Simulation summary

According to DFT (r2SCAN), Ni₂Ga₃ (Cm, no. 8) has a magnetic moment of 0.00 μ_B/atom.
According to DFT (r2SCAN), CaYAlTiO₆ (P2₁, no. 4) has a magnetic moment of 0.00 μ_B/atom.
According to r²SCAN+rVV10, a (1 0 3) slab of TeO₂ (tellurium dioxide) (P4₁2₁2, no. 92) has a γ_surf of 0.50 J/m2.
At the DFT (r2SCAN) level, Lu8InAl7O24 (P-1) shows a magnetic moment of 0.00 μ_B/atom.
According to r²SCAN+U, YFe₂O₅ (P2₁/c, no. 14) has a site magnetic moment (max.) of 3.79 μB and a saturation magnetic polarisation J_s of 0.00 T.
According to DFT (r2SCAN), the (210) surface of TaNbSi (Pnma) (remark: on (210), C next to Nb, H to Nb and Ta) has a CH₄ dissociation barrier relative to the adsorbed molecule at the r2SCAN level of 0.35 eV, an E_a(CH₄(g) dissociative adsorption, r2SCAN) of 0.18 eV and an E_TS(CH₄ dissociation, r²SCAN) of 0.18 eV.
At the DFT (r2SCAN) level, the (010) surface of WMoO6 (P21/c) (remark: perhaps lowered by a distortion) shows a γ_surf of 0.53 J/m2.
According to r²SCAN+rVV10, MgGe₂Si₆Se₂ (P3̄m1, no. 164) has a calculated band gap E_g of 0.83 eV.
According to hybrid DFT (HSE06), Rb₂GdScO₄ (P2/m, no. 10) has a magnetic moment of 0.00 μ_B/atom.
According to DFT (r2SCAN), Ba₃CaMgSi₂N₆ (Cc, no. 9) has a V/N of 16.7 Å^3/atom.
According to DFT (r2SCAN), PmAlO₃ (P6₃/mmc, no. 194) has a V/N of 12.7 Å^3/atom.
According to DFT (r2SCAN), CaPd₂As₂ (I4/mmm, no. 139) has a modulus of rigidity of 31 GPa and a modulus of elasticity of 83 GPa.